DFT results

With r²SCAN+rVV10//rev-vdW-DF2, we obtain for the reaction Ti(N(CH3)2)3(Cp)* + H* → Ti(N(CH3)2)3* + CpH* on Si-terminated C54-TiSi2(111) (remark: the same calculation in rev-vdW-DF2 missed its lab check; the saddle is only one stage's, and another may be higher; DFT didn't follow the whole path) a ΔE‡ from the separately adsorbed reactants of 2.14 eV. With rev-vdW-DF2, we obtain for the reaction H2* + Br* → HBr* + H* on Al-terminated Al3Ti(110) (remark: this method missed its lab check; DFT didn't follow the whole path) a ΔE‡ from the separately adsorbed reactants of 1.32 eV. With optB88-vdW//rev-vdW-DF2, we obtain for the surface reaction Al(CH3)2* + TiBr4* → Al(CH3)2Br* + TiBr3* on the Al-terminated γ-TiAl(110) surface (remark: the same calculation in rev-vdW-DF2 missed its lab check; a lower minimum lies just before the saddle) a ΔE‡ from the separately adsorbed reactants of 0.05 eV. Calculations on the reaction Rh(MeCp)(chd)* + H* → Rh(chd)* + MeCpH* on Rh(111) (MeCpH: 1-methylcyclopentadiene, chd: 1,3-cyclohexadiene) with r²SCAN+rVV10//rev-vdW-DF2 (remark: the same calculation in rev-vdW-DF2 missed its lab check; the saddle is only one stage's, and another may be higher; DFT didn't follow the whole path; the saddle is mainly another motion than the bond's breaking; the slab's lower magnetic state isn't used) yield a ΔE‡ from the separately adsorbed reactants of 0.99 eV. With optB88-vdW//rev-vdW-DF2, we obtain for the CH3C(C)CH2* + O* → CH3C(C)CH* + OH* step on the (110) surface of W (remark: the same calculation in rev-vdW-DF2 missed its lab check) a ΔE‡ from the separately adsorbed reactants of 1.28 eV. With rev-vdW-DF2, we obtain for the reaction Ni(Cp)* + H* → Ni* + CpH* on Ni-terminated δ-Ni2Si(100) (axes b < a < c) (remark: this method missed its lab check; the saddle is only one stage's, and another may be higher; DFT didn't follow the whole path) a ΔE‡ from the separately adsorbed reactants of 0.63 eV. With r²SCAN+rVV10//rev-vdW-DF2, we obtain for the reaction Co(acac)2* + H* → Co(acac)* + Hacac* on Co/Si-terminated CoSi(100) (Hacac: acetylacetone (enol), acac: acetylacetonate) (remark: the same calculation in rev-vdW-DF2 missed its lab check; DFT didn't follow the whole path; the slab's lower magnetic state isn't used) a ΔE‡ from the separately adsorbed reactants of 1.66 eV. Calculations on the CH3CH(CH3)NC(CH3)NC(CH2)CH2* + O* → CH3CH(CH2)NC(CH3)NC(CH2)CH2* + OH* step on the (111) surface of Cu with r²SCAN+rVV10//rev-vdW-DF2 (remark: the same calculation in rev-vdW-DF2 missed its lab check) yield a ΔE‡ from the separately adsorbed reactants of 1.22 eV. Calculations on the reaction Si2H6* + F* → SiH3SiH2* + HF* on Si-terminated hexagonal MoSi2(10-11) with optB88-vdW//rev-vdW-DF2 (remark: the same calculation in rev-vdW-DF2 missed its lab check) yield a ΔE‡ from the separately adsorbed reactants of 1.77 eV. Calculations on the reaction MoCp2* + O* → Mo(cyclo[CCHCHCHCH])(Cp)* + OH* on Mo(111) with RPBE//rev-vdW-DF2 yield a ΔE‡ from the separately adsorbed reactants of 0.99 eV. With rev-vdW-DF2, we obtain for the reaction Ru(Me-amd)2(CO)2* + H* → Ru(Me-amd)(CO)2* + HMe-amd* on Ru(0001) precovered with 5.0 H per nm² (1.59 nm² cell, HMe-amd: N,N'-dimethylacetamidine, Me-amd: N,N'-dimethylacetamidinate) (remark: this method missed its lab check on clean surfaces' barriers; the saddle has no imaginary mode on a rigid slab; the search may have missed a lower arrangement of the layer; the barrier may be too low, as DFT didn't follow the whole path; DFT didn't follow the whole path) a ΔE‡ from the separately adsorbed reactants of 0.74 eV. Calculations on the reaction Hf(NH2)Cl3* + H* → Hf(NH2)Cl2* + HCl* on the Hf/N-terminated HfN(100) surface with r²SCAN+rVV10//rev-vdW-DF2 (remark: the same calculation in rev-vdW-DF2 missed its lab check; the program warned about an electronic state; freeing the products takes more than this barrier; a much lower path may exist; probably too high; only an estimate, as no saddle converged; a reactant or product has no intact minimum) yield a ΔE‡ from the separately adsorbed reactants of 3.34 eV. Calculations on the reaction of adsorbed TaCl5 with adsorbed H to form adsorbed TaCl4 and adsorbed HCl on the Si-terminated (10-12) facet of TaSi2 with rev-vdW-DF2 (remark: this method missed its lab check) yield a ΔE‡ from the separately adsorbed reactants of 1.62 eV. Calculations on the reaction Ti(NH)Br2* + H* → Ti(NH)Br* + HBr* on the N/Ti-terminated TiN(100) surface with optB88-vdW//rev-vdW-DF2 (remark: the same calculation in rev-vdW-DF2 missed its lab check; freeing the products takes more than this barrier; only an estimate, as no saddle converged; a reactant or product has no intact minimum) yield a ΔE‡ from the separately adsorbed reactants of 2.42 eV. With optB88-vdW//rev-vdW-DF2, we obtain for the Langmuir–Hinshelwood step IrCl(CO)3* + AlH2* → Ir(CO)3* + AlH2Cl* on Ir(111) (remark: the same calculation in rev-vdW-DF2 missed its lab check; a bond is so stretched that an adsorbate may be little more than its pieces) a ΔE‡ from the separately adsorbed reactants of 0.28 eV. With r²SCAN+rVV10//rev-vdW-DF2, we obtain for the reaction Ni(tmeda)* + O* → Ni(CH3N(CH3)CH2CHN(CH3)CH3)* + OH* on Ni(111) (tmeda: tetramethylethylenediamine) (remark: the same calculation in rev-vdW-DF2 missed its lab check; a lower minimum lies just before the saddle) a ΔE‡ from the separately adsorbed reactants of 1.44 eV.